cubic V₄SiTe₈ [F4̄3m, #216]; r2SCAN; net magnetic moment μ 0.6 μB per atom
černýite (copper cadmium tin sulfide), -1.2% [001] uniaxial strain; r2SCAN; lowest zone-center optical phonon frequency (negative if imaginary) 60.06 1/cm